DFT results

HSE06 ΔSCF on r2SCAN geometries predicts that Sc on Si's site next to Ti on Si's site in 4H-SiC (space group P63mc) (4H polytype, charge -1, on the Si site with 4 C at 1.88 to 1.89 Å, atom: Ti with 4 C at 1.92 to 2.03 Å, part of the defect) (remark: such values missed their lab check, which had only other elements) has a Ti 2p core-level shift with respect to Ti_Si in the 0 charge state of -0.64 eV.